When NaBa31Ti7PN32 [P1] is calculated with r2SCANh, the calculated VBM–CBM gap is 1.84 eV. We ran PET-MAD corrected by r2SCAN+U, by classical dynamics on BaLaF5 [C2/c] (element: F, temperature: 800, vacancies: 1) (remark: from a line fitted to a curved Arrhenius plot) and found that its activation energy of fluorine self-diffusion with 1% vacancies on the fluorine sublattice from molecular dynamics with a DFT-corrected interatomic potential is 0.59 eV. We ran r²SCAN on the Pd5Ge3(33-1) surface [C2/c] and found that its electron work function is 4.81 eV. We ran r2SCAN+rVV10 on In3Te2 [R-3m] and found that its cell volume per atom is 30.1 Å³ per atom. When NbPo2 [C2/m] is calculated with r2SCAN+rVV10, the elongation of the equilibrium crystal shape is 1.07, the Wulff shape flatness is 2.42, the percentage of total facet area from the dominant form in the equilibrium morphology is 44 %, the weighted surface energy γ̄ (Wulff shape) is 0.40 J m-2, the formation energy of a 5-nanometer particle is -0.148 eV atom⁻¹ and the Wadell sphericity of the Wulff polyhedron is 0.80. When Ni3P [I4/m] is calculated with r²SCAN, the calculated VBM–CBM gap is 0.00 eV. When Ni3P (I-4) is measured, the band gap is 0 eV (a metal, no gap). We ran r2SCAN+rVV10 on CsBa4O4 [Cmcm] and found that its shear modulus μ is 11 GPa and its Young's modulus of elasticity is 27 GPa. When InRe3N6 [I41/amd] is calculated with HSE, the calculated VBM–CBM gap is 0.00 eV. We ran r²SCAN on the Ta7N9(203) surface [C2/m] and found that its γ_surf is 1.43 J m-2. We ran r2SCAN+rVV10 on Bi6Zn2Te4Se2S5 [P-3m1] and found that its K_0 is 34 GPa. When Na3GaSiO5 [Pna21] is calculated with r²SCAN, the cell volume per atom is 12.6 Å³ per atom. We ran r²SCAN on KTi12Sn2Bi4Sb8 [P6/mmm] and found that its net spin moment is 0.00 Bohr magnetons per atom. We ran r²SCAN on Sc5Ge4 [Pnma] and found that its cell volume per atom is 19.8 Å³ per atom. When the Sr3Mg2As2Se2(10-17) surface [R-3m] is calculated with r2SCAN+rVV10, the E_vac − E_VBM is 4.10 eV. When the CaGdTl2(001) surface [Amm2] is calculated with RPBE (remark: on the Gd side of (001), next to Gd and Tl), the activation barrier E_a for N2(ads) dissociation calculated with the RPBE functional is 2.05 eV, the activation barrier E_a for dissociating gaseous N2 on the surface, calculated with the RPBE functional is 0.32 eV and the RPBE transition-state energy for N2 dissociation is 0.32 eV. When Sr5ZrNb3Te6 [I4/mmm] is calculated with GGA-PBEsol, the K_0 is 47 GPa. We ran r2SCAN, harmonic on BaCaSc2O5 [P4/mmm] and found that its lowest optical phonon frequency ω_opt(Γ) in r2SCAN (< 0 if imaginary) is 62 1/cm, its highest q = 0 phonon frequency from the analytic part of the r2SCAN dynamical matrix is 697 1/cm, its lowest phonon frequency at cell-doubling wave vectors from r2SCAN (negative values denote imaginary modes) is -72 1/cm, its frequency of the leading phonon instability in r²SCAN (negative, 0 if no mode is unstable) is -74 1/cm and its maximum phonon frequency (r2SCAN) is 762 1/cm. When the Sc3WRu4(10-10) surface [R-3m] is calculated with r²SCAN, the γ_surf is 2.59 J m-2. When Hf3Zr5O15 [P1] is calculated with DD-r2SCANH with spin-orbit coupling, the calculated VBM–CBM gap is 2.15 eV. When AgPt17S36 [P-3m1] is calculated with HSE06+D3, the formation energy per atom is -0.36 eV atom⁻¹. We ran r²SCAN on the Cd16Zn16OTe31(010) surface [Cmm2] and found that its γ_surf is 0.45 J m-2. When Cs2W2O7 [P21212] is calculated with r2SCAN+U+rVV10, the mass density is 6.81 g/cm3 and the energy relative to competing phases is -1 meV/atom. We ran r²SCAN on La4Ti3O12 [P-1] and found that its net spin moment is 0.00 Bohr magnetons per atom. When RbNa9Pt14Cu5Au [C2/m] is calculated with GGA-PBEsol, the shear modulus μ is 52 GPa and the Young's modulus of elasticity is 136 GPa.